Simulation summary

Within r2SCAN on r2SCAN+rVV10 geometries, a Br atom (bonded to Al of the surface; accepting an H bond from O) of reacted HBr (split into Br (on Al) and H (on O)) on Al2O3(0001) (α phase, hydroxylated, terminal OH: 5.1 nm⁻², bridging OH: 5.1 nm⁻²) (surface coverage 0.73 nm⁻²) (remark: other products may be lower) is found to have a net Bader charge of the bromine atom in the ground state of -0.76 e, a final-state partial charge on Br from Bader analysis, including the charge of the core hole of 0.04 e and a Bader electrons gained by the adsorbate upon core-hole creation (overestimates the charge transfer) of 0.20.